Calculated properties

The reaction O-SiMe2(NMe2)* + NH2 → O-SiMe2(NMeCH2)* + NH3 (hydrogen abstraction by a radical; following O-H* + SiMe2(NMe2)2 → O-SiMe2(NMe2)* + HNMe2; the grafted Si is bonded to one O of the surface) on α-cristobalite SiO2(101) with 4.9 single silanols per nm² (1.63 nm² cell) was studied in HSE06-D3(BJ)//r2SCAN+rVV10 (remark: not checked against measurements; depends on whether the radical takes a hydrogen bond), where its energy barrier measured from the adsorbed state equals 0.14 eV, its ΔE<sub>TS</sub> with reactants at infinite separation as reference equals 0.04 eV, its reverse activation energy from the adsorbed products equals 0.84 eV and its overall reaction barrier, maximum energy rise from any state to a subsequent state, including product desorption equals 0.17 eV.